First-principles data

## sinoite (disilicon dinitride oxide), (010)-oriented surface
r2SCAN+rVV10 results
surface energy: 2.4 J/m2

## ScNiAs [F-43m]
HSE results
energy of formation: -1.1 eV/atom

## InGe2As [Pmm2]
HSE results
computed band gap: 0.3 eV

## WMnB2 [Amm2]
r²SCAN results
largest atomic moment: 2.60 μB
magnetisation: 0.00 T
size of the spin polarisation at Fermi level: 0.00 %
lead of parallel spins over the best other order: -53 meV per magnetic atom

## Re3OsN [P63mc]
GGA-PBEsol results
shear modulus: 237 GPa
Young's modulus: 598 GPa

## GaSiCN [P3m1]
r²SCAN results
density: 4.77 g/cm³
energy above competing phases: 96 meV/atom
cohesive energy: 5.47 eV/atom

## PbSn2PoTe2 [Pnma]
r2SCAN+rVV10 results
bulk modulus: 25 GPa

## AgMgBeAlTe4 [I-4], carriers: holes
a thermal average over PBEsol's bands (fitted to HSE06's, with spin-orbit coupling) results
holes' conductivity mass on HSE06's bands: 0.634 mₑ